Calculated properties

Task: estimate the HSE result for interstitial H in non-crystalline Ga-Zn oxide of metal ratio Ga:Zn = 1:2 (156-atom supercell, sample 5, E$_F$ at the CBM, referenced to ½H$_2$) (remark: a learned potential made the glass; the activation energy is too high, to judge by measurements).
Answer: E$_f$ + E$_m$ (lowest formation energy, long-range migration barrier), q = +1 0.79 eV

Task: estimate the DD-PBE0 result for interstitial H in amorphous InGaZnO4 (168-atom sample no. 8, Fermi level at the conduction band minimum, against ½H2) (remark: a learned potential made the glass; the activation energy is too high, to judge by measurements; corrected for the glass's own relaxation).
Answer: E$_f$ + E$_m$ (lowest formation energy, long-range migration barrier), q = +1 0.72 eV

Q: What does r²SCAN give for interstitial H in a non-crystalline In-Ga-Zn mixed oxide (In:Ga:Zn = 3:1:2 by moles of metal) (168-atom supercell, sample 7, E$_F$ at the CBM, referenced to ½H$_2$) (remark: a learned potential made the glass; the activation energy is too high, to judge by measurements)?
A: The E$_f$ + E$_m$ (lowest formation energy, long-range migration barrier), q = +1 is -0.12 eV.

Task: estimate the HSE result for interstitial H in a non-crystalline In-Sn-Zn mixed oxide (In:Sn:Zn = 4:1:1 by moles of metal) (150-atom supercell, sample 6, E$_F$ at the CBM, referenced to ½H$_2$) (remark: a learned potential made the glass; the activation energy is too high, to judge by measurements on In-Ga-Zn oxides).
Answer: E$_f$ + E$_m$ (lowest formation energy, long-range migration barrier), q = +1 -0.05 eV

Q: What does HSE give for interstitial H in non-crystalline In-Zn oxide of metal ratio In:Zn = 1:3 (153-atom supercell, sample 4, E$_F$ at the CBM, referenced to ½H$_2$) (remark: a learned potential made the glass; the activation energy is too high, to judge by measurements)?
A: The E$_f$ + E$_m$ (lowest formation energy, long-range migration barrier), q = +1 is 0.14 eV.